Calculated properties

* t-CPPD (Ca₂P₂O₇·2H₂O), at 300 K: DFT-r2SCAN lattice thermal conductivity (a) 2.7 W/(m K), lattice thermal conductivity (b) 2.0 W/(m K), lattice thermal conductivity (c) 2.1 W/(m K)
* Sc-Ag-Ga compound Sc₃AgGa₅ in P-62m: DFT-r2SCAN resistivity at 300 K (a) 72 μΩ cm, resistivity at 300 K (c) 62 μΩ cm
* Ba₂Ca₂BiAsO in I4mm: r2SCAN+rVV10 and r2SCAN mean longitudinal polar phonon 24 meV
* La₂YSbO₇ in Imma: DFT-r2SCAN highest polar longitudinal frequency 700 cm-1
* hafnium vanadium oxide HfVO₄ in P2/c: r2SCAN+U rms displacement along one axis at 298 K (Hf) 0.055 Å, rms displacement along one axis at 298 K (V) 0.056 Å, rms displacement along one axis at 298 K (O) 0.068 Å
* CaSbAsO6 in P-31c: DFT-r2SCAN isochoric specific heat at 298 K 0.480 J/(g K)
* CoSbS₃ in Pnma: DFT-r2SCAN rms displacement at 298 K (S, a) 0.096 Å, rms displacement at 298 K (S, b) 0.082 Å, rms displacement at 298 K (S, c) 0.091 Å
* B-type Eu₂O₃: DFT-r2SCAN rms displacement along one axis at 0 K (Eu) 0.033 Å, rms displacement along one axis at 0 K (O) 0.061 Å
* ordered Mg₀.₇₅Cd₀.₂₅Te in P-43m, valence-band holes: HSE06+SOC Seebeck coefficient at 300 K (doping 1e+18 per cm³) 525 μV/K, Seebeck coefficient at 300 K (doping 1e+19 per cm³) 329 μV/K, Seebeck coefficient at 300 K (doping 1e+20 per cm³) 149 μV/K, Seebeck coefficient at 300 K (doping 1e+21 per cm³) 45 μV/K
* Sr₃CoON₂ in P4/mmm, at 600 K: DFT-r2SCAN lattice thermal conductivity within one 100 nm grain (a) 2.1 W/(m K), lattice thermal conductivity within one 100 nm grain (b) 2.1 W/(m K), lattice thermal conductivity within one 100 nm grain (c) 2.4 W/(m K)
* potassium zirconium oxide K₂ZrO₃ in Pnma, valence-band holes: r2SCAN+SOC Seebeck coefficient at 900 K (doping 1e+18 per cm³) 810 μV/K, Seebeck coefficient at 900 K (doping 1e+19 per cm³) 612 μV/K, Seebeck coefficient at 900 K (doping 1e+20 per cm³) 414 μV/K, Seebeck coefficient at 900 K (doping 1e+21 per cm³) 220 μV/K
* ordered Sr₀.₇₅Ca₀.₂₅S in P4/mmm, at 300 K: r2SCAN+rVV10 frequency below which heat is carried (50%) 65 cm-1, frequency below which heat is carried (90%) 131 cm-1
* ordered W₀.₈₇₅Mo₀.₁₂₅Se₂ in P-6m2: HSE06+SOC undoped Seebeck coefficient with scattering by density of states (900 K) 282 μV/K
* CaCo2P2 in I4/mmm: DFT-r2SCAN net moment 0.28 μB per atom
* Mg4Nb2O9 in P-3c1, O 1s core level, reference: IrO2, in space group 136: DFT-r2SCAN binding energy from the valence band top 527.84 eV, binding energy shift -2.16 eV, initial state part of the shift -3.92 eV, screening part of the shift 1.76 eV
* magnesium vanadium oxide Mg₃VO₄ in P2/c, at 600 K: r2SCAN+U lattice thermal conductivity (a) 11 W/(m K), lattice thermal conductivity (b) 9.0 W/(m K), lattice thermal conductivity (c) 12 W/(m K)
* AgAlGeSe₄ in I-4: r2SCAN+rVV10 and r2SCAN largest longitudinal e 0.18 C/m², largest longitudinal d 3.9 pC/N, largest shear d 7.9 pC/N, size of hydrostatic d 0.0 pC/N, largest longitudinal g 47.8 mV m/N, largest thickness coupling k2 0.6 %
* InSb₄Te₇ in P-3m1: r2SCAN+rVV10 volume 32.2 Å³ per atom
* Ti₂O(PO₄)₂ in P-1, valence-band holes: r2SCAN+SOC (remark: The holes are so heavy that they may hop rather than move in bands, which the calculation assumes) Seebeck coefficient at 600 K (doping 1e+18 per cm³) 758 μV/K, Seebeck coefficient at 600 K (doping 1e+19 per cm³) 560 μV/K, Seebeck coefficient at 600 K (doping 1e+20 per cm³) 361 μV/K, Seebeck coefficient at 600 K (doping 1e+21 per cm³) 160 μV/K
* CuSnSeF in P4/nmm, valence-band holes: HSE06+SOC Seebeck coefficient at 600 K (doping 1e+18 per cm³) 695 μV/K, Seebeck coefficient at 600 K (doping 1e+19 per cm³) 496 μV/K, Seebeck coefficient at 600 K (doping 1e+20 per cm³) 300 μV/K, Seebeck coefficient at 600 K (doping 1e+21 per cm³) 119 μV/K
* zinc beryllium telluride ZnBeTe₂ in P-4m2: r2SCAN+rVV10 isochoric specific heat at 298 K 0.273 J/(g K)
* CaCu(SeO3)2 in C2/c, at 600 K: DFT-r2SCAN lattice thermal conductivity (a) 1.3 W/(m K), lattice thermal conductivity (b) 2.5 W/(m K), lattice thermal conductivity (c) 1.8 W/(m K)
* MnAl₂SeS₃ in P1: DFT-HSE06 electronic permittivity 4.69, refractive index 2.17, birefringence 0.019, reflectance below the gap 0.136, electronic polarisability 20.8 Å³ per formula unit
* hexagonal HfB₂: r2SCAN+SOC (remark: The undoped crystal's own electrons and holes change the coefficient by 10 μV/K or more up to 10²¹ per cm³ at 300 K, up to 10²¹ at 600 K and up to 10²¹ at 900 K, and the second set's often at heavier doping and lower temperature too. Those values, of which some even have their sign reversed, hang on the overlap, and on giving electrons and holes the same relaxation time. r2SCAN can close a real gap. HSE06 gives these bands no gap) undoped Seebeck coefficient (300 K) -11 μV/K, undoped Seebeck coefficient (600 K) -22 μV/K, undoped Seebeck coefficient (900 K) -32 μV/K